First-principles data

Within HSE06, interstitial H near the SiO2/Si0.75Ge0.25(001) interface, with the Si0.75Ge0.25 strained to Si (site 8.3 Å into the Si0.75Ge0.25 layer from interface 1, +1 charge state bonded to 1 Ge + 1 Si, -1 charge state bonded to 1 Si) (remark: one site in one model) is found to have a total spin magnetisation in charge state +1 of 0.00 μ_B, a distance from the H atom to its nearest bonded neighbor, Si, in the +1 charge state of 1.57 angstrom and an IAO atomic charge of H for the defect in charge state +1 of -0.11 e.
Within r2SCAN, a Zn atom (bonded to 5 O; 2.85 Å from the defect) at interstitial H (charge +1; as a hydroxyl; nearest metals Ga at 2.4 Å, Ga at 2.5 Å, Zn at 2.8 Å, Zn at 2.9 Å and Zn at 3.3 Å) in a-Ga-Zn-O (cation ratio Ga:Zn = 2:1) (remark: not checked against measurements; a learned potential made the glass; includes a lasting rearrangement of the glass; without the cell's charged background, about 0.2 eV higher per unit of positive charge; with the core hole its sign may differ) is found to have a Zn 1s binding energy shift without final-state effects, relative to the Zn average in the defect-free film of -0.50 eV and a defect-induced initial-state shift in the Zn 1s binding energy of the same atom of -0.07 eV.
An O atom (bonded to 4 In; 2.83 Å from the defect) at an O vacancy holding two H (charge 0; as two H on metals; the missing O was bonded to 3 In; nearest metals In at 1.9 Å, In at 2.1 Å, In at 2.1 Å, In at 3.7 Å and In at 3.7 Å) in a-In-Ga-O (cation ratio In:Ga = 3:1) was studied in HSE06 on r2SCAN geometries (remark: such values missed their lab check; a learned potential made the glass), where its nuclear quadrupole coupling constant C_Q of ¹⁷O equals 3.85 MHz.
Within r2SCAN, an O atom (bonded to 1 In, 1 Ga and 2 Zn at 1.94 to 2.17 Å) in InGaZnO4 (amorphous, low density, 5.24 g/cm³) (undefected host, quenched structure no. 2) (remark: such values missed their lab check; a learned potential made the glass) is found to have a nuclear quadrupole coupling constant C_Q of ¹⁷O of 1.67 MHz and an EFG asymmetry parameter η of 0.37.
The reaction Si-C + H2O → Si-OH + H-C of one molecule with one Si-C bond in non-crystalline SiOCN with 11 atom % H (represented by Si40O40N18C10H14) (at one 1.98 Å bond picked for a low transition state and for a low product, with the attacked Si bonded to 2 O, 1 N and 1 C, and the leaving C to 2 H and 2 Si at angles of 97°, 109° and 140° to the bond) was studied in transition-state theory on r2SCAN+rVV10 (remark: not checked against measurements; the glass is a bond-switching model; may be several orders of magnitude too high; no tunnelling or back reaction), where its base-10 logarithm of the unimolecular rate constant in s⁻¹ for reaction of the pre-reactive complex at 25 °C equals -4.3 and its log10(r/s⁻¹) for the per-bond rate r at 25 °C and an equilibrium gas pressure of 1 bar equals -4.3.
Within PBEsol (partly with r2SCAN force constants) + T-matrix and Boltzmann transport, Au on Al's site in wurtzite AlN [P63mc] (charge +1, 3 unpaired electrons, no free-carrier scattering, averaged over directions) (remark: the same calculation in r2SCAN missed its lab check on dopants that give free carriers; the defect's scattering is probably a little low; leaves out scattering by the defect's spin or reorientation; from a small supercell, whose images affect the defect strongly) is found to have a defect concentration for a 10% reduction in lattice thermal conductivity at 300 K of 2.1e+18 cm⁻³ and a defect concentration for a 50% reduction in lattice thermal conductivity at 300 K of 4.4e+19 cm⁻³.
Within ωB97X-D3(BJ), gaseous RuCp(allyl)(CO)⁺ (doublet, cation of: (allyl)(carbonyl)(cyclopentadienyl)ruthenium) is found to have a smallest ruthenium–carbon internuclear separation (central atom to ligand) of 1.933 angstrom, a longest Ru–C distance from the central atom to a ligand of 2.263 angstrom, a ∠C–Ru–Cp of 124 degrees, a C-Ru-allyl angle of 97 degrees and a Cp-Ru-allyl angle of 134 degrees.
Within rev-vdW-DF2, the reaction TaNBr3* → TaBr3* + N* on N-terminated ε-TaN(10-11) (remark: the saddle has no imaginary mode on a rigid slab; the barrier may be too low, as DFT didn't follow the whole path) is found to have a tantalum-nitrogen distance in the activated complex (bond being broken) of 3.47 angstrom, a Q_ads^TS (Bader, net) of -1.30 e and a change in forward activation energy on including zero-point energy of -0.03 eV.
The reaction Hf(NMe2)4 → Hf(NMe2)3* + NMe2* (dissociative adsorption) on bare β-Si3N4(0001) (1.50 nm² cell) was studied in rev-vdW-DF2//r2SCAN+rVV10 (remark: not checked against measurements; other bonds change too), where its reaction energy from separated reactants to product equals -5.44 eV.
The Li-O pair (LiGa–ON) in hexagonal GaN (most stable configuration of each charge state) was studied in HSE06 (remark: not checked against measurements), where its ΔE^f (q = 0, hydrostatic, ΔV/V_0 = -1.5%) equals 28 meV, its ΔE^f (q = 0, hydrostatic, ΔV/V_0 = +1.5%) equals -38 meV, its E_form(ε_biax = -2%) − E_form(ε_biax = 0), (001) plane, q = 0 equals 111 meV, its E_form(ε_biax = +2%) − E_form(ε_biax = 0), (001) plane, q = 0 equals -170 meV, its change in defect formation energy at -1% strain under uniaxial stress along [100] for charge state 0, most favorable orientation equals 19 meV and its change in defect formation energy at +1% strain under uniaxial stress along [100] for charge state 0, most favorable orientation equals -28 meV.
Within harmonic transition-state theory on r2SCAN+rVV10//rev-vdW-DF2, the reaction TiCpCl3* + Si* → TiCpCl2* + SiCl* on Si-terminated C49-TiSi2(021) (axes a < c < b) (remark: the same calculation in rev-vdW-DF2 missed its lab check on barriers; the surface itself rearranges; a lower path, on which other bonds change too, may exist; the barrier may be too low, as DFT didn't follow the whole path) is found to have a lg(k_rev/s⁻¹) at 300 °C, site-normalised, unit coverages of -6.3.
cobalt atom replacing platinum in a free-standing 1T-PtSe2 monolayer was studied in r2SCAN+rVV10, where its thermodynamically stable charge state with the Fermi level at mid-gap equals -1 e.
Within HSE06 on r2SCAN+rVV10 geometries, an unsupported (111) nanosheet comprising 2 cationic layers of orthorhombic Pbcn-HfO2 (4.9 x 5.7 x 5.2 Å reference cell for hkl, uncovered surfaces) (remark: not checked against measurements; the k-mesh can miss a band edge) is found to have an ionisation potential averaged over the two faces of 7.80 eV, a mean electron affinity of the two faces of 2.47 eV and a computed band-gap energy (counting any surface states) of 5.34 eV.
a single Cu adatom on Cu(100) with Sn in a quarter of its top layer was studied in transition-state theory on RPBE with r2SCAN+rVV10's prefactor (remark: not checked against measurements; the adatom is partly embedded, or the surface buckles under it; probably depends on the cell's size; the added element's arrangement is assumed; the prefactor is assumed, and may be tenfold off), where its exchange rate per path with a surface atom at 25 °C equals 3.6e+06 s⁻¹, its exchange rate per path with a surface atom at 100 °C equals 6.4e+07 s⁻¹, its exchange rate per path with a surface atom at 250 °C equals 1.7e+09 s⁻¹ and its exchange rate per path with a surface atom at 400 °C equals 1.1e+10 s⁻¹.
Within r2SCAN, heavily doped SiGe (F-43m) with 0.926% substitution of Si by B ([B] = 2.2×10²⁰ cm⁻³) (ordered alloy, periodic dopants in charge state q = 0, undoped lattice parameters from r2SCAN, w/o SOC) (remark: the same calculation in HSE06 missed its lab check) is found to have a Drude effective mass for an equal density of holes in the rigid bands of the undoped host of 0.288 m0 and an unscreened Drude plasma frequency of the pure host with equivalent rigid-band hole doping of 1.02 eV.
Within r2SCAN-D4/SMD//B3LYP-D4 with no outer waters, [TiOF2(OH)2]²⁻(aq) + HF(aq) ⇌ [TiOF3(OH)]²⁻(aq) + H2O (remark: not checked against measurements, and ωB97M-V/SMD's mean absolute error on binding constants is 8.1 log units) is found to have a decadic logarithm of K_eq at 25 °C of 12.5.
Within ωB97M-V//ωB97X-D3(BJ), the gas-phase dissociation Ir(Me-amd)2⁻ → Ir(Me-amd) + Me-amd⁻ (Me-amd: N,N'-dimethylacetamidinato) (remark: not checked against measurements; more diffuse functions might bind the anion more) is found to have a dissociation energy (T = 0 K) of 3.35 eV.
a polar o-phase (Pca21) ZrO2 (111) film with 5 layers of metal ions and vacuum on both sides (P ∥ c, 1 HCl(ads) per face, 46 Å² cell) was studied in r2SCAN+rVV10 (remark: not checked against measurements; it may have no barrier to the lower form; only metastable), where its mean bond length of Cl bound to 1 cation (at the polarization's negative face) equals 2.47 Å, its mean Bader charge of Cl bound to 1 cation (at the polarization's negative face) equals -0.67 e, its mean bond length of oxygen with 2 cation neighbours on the negatively polarised face equals 2.00 angstrom, its mean Bader charge on O atoms coordinated to 2 cations on the negatively poled surface equals -1.26 e, its mean bond length of oxygen with 3 cation neighbours on the negatively polarised face equals 2.13 angstrom and its mean Bader charge on O atoms coordinated to 3 cations on the negatively poled surface equals -1.32 e.
Within r2SCAN+rVV10//rev-vdW-DF2, the reaction Rh(CH2CHCH2)(CO)2(g) + 2 Al(CH3)2Cl(g) → RhAl(s) + Al(CH3)Cl2(g) + CH3CHCH2(g) + 3/2 C2H2(g) + 2 CO(g) + 5/2 H2(g) (remark: this method missed its lab check, putting depositions too far uphill) is found to have a reaction energy without zero-point or thermal corrections of 3.75 eV, a Gibbs reaction energy at 200 °C, all gases at 1 bar each of 0.32 eV, a Gibbs reaction energy at 300 °C, all gases at 1 bar each of -0.27 eV and a Gibbs reaction energy at 400 °C, all gases at 1 bar each of -0.86 eV.
the reaction CH3C(CH)CH* → CH3CCH* + CH* on W(110) was studied in harmonic transition-state theory on rev-vdW-DF2 (remark: this method missed its lab check on barriers), where its decadic logarithm of the forward rate coefficient in s⁻¹ at 200 °C equals 11.6, its decadic logarithm of the forward rate coefficient in s⁻¹ at 300 °C equals 11.8, its decadic logarithm of the forward rate coefficient in s⁻¹ at 400 °C equals 12.0 and its lg(k_rev/s⁻¹) at 300 °C, site-normalised, unit coverages equals -2.4.
Within r2SCAN, InAs (F-43m) with Zn on 3.7% of the In sites (6.6×10²⁰ cm⁻³) (periodic array of neutral dopants, at the undoped r2SCAN+rVV10 lattice, no spin-orbit coupling) (remark: not checked against measurements) is found to have a depth of E_F below the valence-band edge for rigid undoped-host bands with the same hole count of 0.203 eV and a rigid-band density of states at the Fermi level of the undoped host at the same hole concentration of 5e+21 per eV per cm³.
An O atom (bonded to 1 In and 2 Zn; 2.91 Å from the defect) at interstitial H (charge -1; as H on metal; nearest metals Zn at 1.7 Å, Zn at 2.1 Å, Ga at 2.5 Å, In at 3.2 Å and Zn at 3.4 Å) in In-Ga-Zn oxide (amorphous, 1:3:2 metal atomic ratio) was studied in r2SCAN (remark: not checked against measurements; a learned potential made the glass; usually not the lowest form at this charge; without the cell's charged background, about 0.2 eV higher per unit of positive charge; with the core hole its sign may differ), where its O 1s binding energy shift without final-state effects, relative to the O average in the defect-free film equals -0.60 eV and its defect-induced initial-state shift in the O 1s binding energy of the same atom equals -0.23 eV.
Within r2SCAN+rVV10, a pseudomorphic Ti film on Rh(111) (remark: this method missed its lab check on wetting; the slab's magnetism may be an artefact) is found to have a per-atom energy of deposited monolayer 1 relative to the unstrained bulk metal (negative if the film wets the substrate) of -0.41 eV, a formation energy per atom of monolayer 2 relative to the unstrained bulk metal of 0.13 eV, a formation energy per atom of monolayer 3 relative to the unstrained bulk metal of 0.24 eV, a γ(1 ML/substrate) − γ(bare substrate), with μ_metal = E_bulk of -1.05 J m⁻², a −E_ads per atom for the first monolayer, relative to free atoms (positive = bound) of 5.28 eV and an energy per atom for the first ML to go subsurface, under the outermost substrate layer of -0.99 eV.
Within r2SCAN+rVV10, pyrrole adsorbed on amorphous SiO2 with 4.1 OH per nm² (coverage 0.69 per nm², intact) (remark: one small patch, and a learned potential made the glass; the surface is metastable, as it has a lower form) is found to have a shortest non-bonded adsorbate C to surface H distance of 2.11 angstrom.